the reactant complex of the gas-phase protolysis MgCp2 + CH3OH → Mg(CH3O)Cp + CpH (spin multiplicity 1) was studied in ωB97M-V//ωB97X-D3(BJ) (remark: not checked against measurements), where its 298 K enthalpy referenced to the isolated reactants equals -37.1 kJ mol⁻¹.